DFT results

HSE06 on r2SCAN geometries run on amorphous In-Ga-Zn-O (In:Ga:Zn = 2:1:3), Zn atom (bonded to 4 O; 3.91 Å from the defect) at an O vacancy (charge 0; the missing O was bonded to 1 In, 2 Ga and 1 Zn; nearest metals Ga at 1.5 Å, In at 1.9 Å, Zn at 2.0 Å, Ga at 2.4 Å and In at 3.2 Å) (remark: such values missed their lab check; a learned potential made the glass) finished: quadrupole coupling C_Q of ⁶⁷Zn = -31.1 MHz